Simulation summary

tetragonal SrCu2GeP (space group I4mm), on the lattice of SrPd2GeP | PBEsol | ρ0λ along c: 19.73 10⁻¹⁶ Ω m²
cubic Cs2SrOsO6 (space group Fm-3m) | r2SCAN+D3(BJ) (remark: doubtful) | harmonic average of the effective mass of holes over crystal directions: 3.877 m0
rhombohedral InGa6As7 (space group R3m), on the lattice of InGa6P7 | revPBE0+SOC | calculated lowest direct band-gap energy E_dir: 2.160 eV
CdZn5S3Te3 (space group P3m1) | PBEsol (remark: without LO-TO splitting) | highest Γ-point phonon frequency: 321 1/cm
tetragonal W2Ru3Al (space group P4/mmm) | PBEsol | lowest zone-center optical phonon frequency (negative if imaginary): 90.69 1/cm
trigonal ScZr2N3 (space group P-3m1), on the lattice of YZr2N3 | PET-OMat-S (machine-learned potential) (remark: without LO-TO splitting) | highest Γ-point phonon frequency: 465 1/cm
monoclinic Mg2ZnCdSe4 (space group Cm), +3% biaxial strain in the (010) plane | r2SCAN | d_max from Se to its first coordination shell: 2.698 Å | ε⊥ (normal to the (010) plane): -2.362 %
beta-lithium aluminide, +2.25% biaxial strain in the (110) plane | PET-MAD-S 1.6 (machine-learned potential) | strain energy per atom: 5.524 meV atom⁻¹ | avg. in-plane stress (+ = tension): 2.415 GPa
zinc-blende BeS (space group F-43m) | GW (G₀W₀@PBEsol) | calculated lowest direct band-gap energy E_dir: 7.126 eV
monoclinic Y4GaSi3 (space group Cm) | LDA (remark: doubtful: it includes the strain energy of another functional's geometry) | ΔEf: -0.9 eV/atom
Ba2CoAl (space group R3m) | PET-OMat-S (machine-learned potential) | ΔEf: 0.0 eV/atom
hexagonal Ca3Mg (space group P63/mmc) | PBEsol | shear sound speed (polycrystalline): 2.036 km/s | θD^el: 208.2 K
alpha-trisilicon tetranitride, +4.5% biaxial strain in the (11-20) plane | PBEsol | static εr: 9; vs measured: unstrained Si3N4 (α, P31c): static permittivity = 7.68 (CVD, at 35 GHz, density 3.15 g/cm3)
monoclinic Cs5H4F (space group C2/m) | PBEsol | average volume per atom: 29 Å^3/atom
rhombohedral Sc2SiGeSe6 (space group R3), -4.5% biaxial strain in the (0001) plane | rVV10 | lowest zone-center optical phonon frequency (negative if imaginary): 82.94 1/cm
rhombohedral RhAlF6 (space group R-3) | r2SCAN (remark: doubtful) | harmonic average of the effective mass of holes over crystal directions: 6.190 m0